First-principles data

reduced-density amorphous InGaZnO4 (ρ = 5.24 g cm⁻³), O atom (bonded to 2 In and 2 Zn at 1.95 to 2.26 Å), quenched sample no. 8, free of defects by HSE06 on r2SCAN geometries (remark: such values missed their lab check; a learned potential made the glass) -> ¹⁷O C_Q -1.53 MHz